Calculated properties

compound; space group; system; theory; remark; result
4H-silicon carbide; -; complex formed by a vanadium dopant on a Si site and a Mg dopant on a Si site, 4H polytype, charge 0, spin 1/2, on the hexagonal site of Si and the quasi-cubic site of Si, about C1 symmetry; PBEsol on HSE06 geometries; -; "total net spin on carbon atoms 0.89 electrons; total net spin on magnesium atoms 0.05 electrons; total net spin on silicon atoms 0.06 electrons; total net spin on vanadium atoms 0.00 electrons"
diamond-cubic germanium; -; complex formed by Sb at a substitutional site and N at a substitutional site, at the measured lattice, charge 0, atom: N with 3 Ge at 1.94 to 1.95 Å, part of the defect; DFT (r2SCAN); -; QTAIM atomic charge of N in the ground state -1.39 e
HfZrO4; Pc; Si on Hf's site next to interstitial O, polar orthorhombic phase, Hf and Zr in alternate (001) planes, charge +1, spin 1/2, about C1 symmetry, nucleus: O with 2 Zr at 2.11 to 2.29 Å and 2 Hf at 2.16 to 2.27 Å, 3.51 Å from the atom with the most spin; r2SCAN on HSE06 geometries; this charge is never the stable one; "¹⁷O nuclear quadrupole coupling e²Qq/h -1.46 MHz; Voronoi spin population of the atom 0.035 electrons"
In-Ga-Zn oxide (amorphous, 4:1:1 metal atomic ratio); -; O atom (bonded to 3 In and 1 Zn at 1.94 to 2.43 Å), defect-free, quenched sample 6; LAK on r2SCAN geometries; "such values missed their lab check; a learned potential made the glass"; electric quadrupole coupling constant C_Q of the O-17 nucleus 4.85 MHz
RuOF4 + Al(C2H5)3 → RuO(C2H5)F3 + Al(C2H5)2F (gas-phase ligand exchange); -; -; ωB97M-V//ωB97X-D3(BJ); not checked against measurements; "enthalpy of reaction at 298 K -269.9 kJ/mol; Gibbs free energy change for the reaction at 100 °C and 1 bar -275.1 kJ/mol; Gibbs free energy change for the reaction at 200 °C and 1 bar -277.0 kJ/mol; Gibbs free energy change for the reaction at 300 °C and 1 bar -278.9 kJ/mol; Gibbs free energy change for the reaction at 400 °C and 1 bar -280.8 kJ/mol"
wurtzite AlN; P63mc; Ti on Al's site next to Zr on Al's site, charge -1, spin 1/2, about Cs symmetry, nucleus: Al with 4 N at 1.84 to 1.90 Å, 3.27 Å from the atom with the most spin, mean of 2 alike; hybrid DFT (HSE06); the ground state is unsure; "²⁷Al nuclear quadrupole coupling constant (NQCC) -2.85 MHz; η 0.77; Voronoi spin population of the atom 0.006 electrons; net s-electron spin within the atom's projector augmented-wave sphere 0.002 electrons; l = 1 component of the spin population in the atom's PAW sphere 0.002 electrons; d-projected spin magnetization within the atom's PAW sphere 0.001 electrons"
Si0.5Ge0.5(100)-(2×1), with one F on each dimer atom; -; etch step F2(g) → F (on a further Ge) + F (on the site's neighbour Ge and a further Si), with the surface's Ge-Si parted (the first reaction of F2 near the Ge-Ge back bond of (*Ge)(*Si)(*SiF)GeF), near the site: one Ge that starts bonded to Si at 2.37, Ge at 2.43, Ge at 2.45 and Ge at 2.45 Å, 1.22 nm² cell; RPBE//r2SCAN+rVV10; "not checked against measurements; one random arrangement of the alloy"; "energy of adsorption before reaction (negative = favourable) 0.26 eV; energy of reaction (infinitely separated reactants to product) -4.41 eV"
monoclinic HfO2; P21/c; C on O's site next to W on Hf's site, charge 0, on the O site with 3 Hf at 2.04 to 2.14 Å, atom: C with 1 W at 1.77 Å and 2 Hf at 2.20 to 2.26 Å, part of the defect; DFT (r2SCAN); -; QTAIM atomic charge of C in the ground state -1.20 e
Pca2_1 Hf0.5Zr0.5O2 (100) slab in vacuum (6 cation layers); -; polar axis c, Hf and Zr in alternate planes, 1×2 cell, bare, doped with 2 Nd for Hf and 1 O vacancy per 51 Å² cell, dopants in the middle layers; r2SCAN+rVV10; "not checked against measurements; the doped film is only metastable; the k-mesh can miss a band edge; 4f levels left out"; "vacuum level minus VBM at the face whose vacuum level was higher before doping 7.30 eV; ionization energy of the face with the lower pre-doping vacuum level 7.64 eV; E_A at the face with the higher vacuum level prior to doping 3.55 eV; electron affinity at the face with the lower pre-doping vacuum level 3.89 eV; theoretical E_g (counting any surface states) 3.8 eV"
amorphous Ga-Zn oxide (Ga:Zn = 1:5); -; "Ga atom (bonded to 4 O; 3.60 Å from the defect) at an O vacancy holding two H (charge +2; as one H on metal and a hydroxyl; the missing O was bonded to 2 Ga and 1 Zn; nearest metals Ga at 1.7 Å, Zn at 2.0 Å, Ga at 2.9 Å, Zn at 3.0 Å and Ga at 3.3 Å)"; DFT (r2SCAN); "such values missed their lab check; a learned potential made the glass"; "NQCC C_Q for Ga-71 -10.4 MHz; quadrupole asymmetry parameter η 0.81"
amorphous In-Ga-O with In:Ga = 3:1; -; Ga atom (bonded to 5 O at 1.87 to 2.02 Å), defect-free, quenched sample 6; r2SCAN with semicore states; "such values missed their lab check; a learned potential made the glass"; NQCC C_Q for Ga-71 -15.5 MHz
reaction Ru(EtCp)2* → Ru(EtCp)* + (EtCp)* on Al-terminated RuAl(100) precovered with 4.3 C2H5 per nm²; -; 1.61 nm² cell; harmonic transition-state theory on RPBE//rev-vdW-DF2; "the saddle has no imaginary mode on a rigid slab; DFT didn't follow the whole path; may be too fast, as any rise to the separated fragments isn't counted; the reactant is unbound in this method, so this means little"; "200 °C forward rate constant, log10(k/s⁻¹) -18.4; 300 °C forward rate constant, log10(k/s⁻¹) -13.0; 400 °C forward rate constant, log10(k/s⁻¹) -9.1"
ZnF2(110); -; reaction Zn(dmae)* + F* → Zn vacancy + ZnF(dmae)(g) (dmae = 2-dimethylaminoethoxide) at a top Zn atom (originally bonded to 5 F), 1.65 nm² cell; r2SCAN+rVV10; not checked against measurements; desorption energy of the volatile etch product 4.89 eV
gas-phase EI fragmentation pathway TaCl2Br3 + e⁻ → TaClBr3 + Cl⁺ + 2e⁻; -; -; CCSD(T)//ωB97X-D3(BJ); not checked against measurements; thermodynamic energy threshold E_thr at 0 K 16.41 eV
adsorbed CH on Si-terminated Mo3Si(110) carrying 11.8 pre-adsorbed N per nm²; -; 1.35 nm² cell; optB88-vdW//rev-vdW-DF2; "the same calculation in rev-vdW-DF2 missed its lab check on clean surfaces; the surface itself rearranges; the layer rearranges into a higher form than its reference, and a lower one may exist; the layer has a lower arrangement that the search missed; may include a further rebuilding of the surface"; "formation energy referenced to gas-phase CH4 and H2 0.81 eV; coverage-induced change in adsorption energy from the clean surface (positive if weaker) -0.50 eV"
tungsten; #229; F randomly substituted for W, 3.0 per 100 lattice sites; DFT (PBEsol); many defects may have changed form on relaxing; "typical F–F nearest-neighbor distance 5.56 angstrom; typical separation of F from its nearest W neighbour 2.21 angstrom; typical W–W nearest-neighbor distance 2.70 angstrom"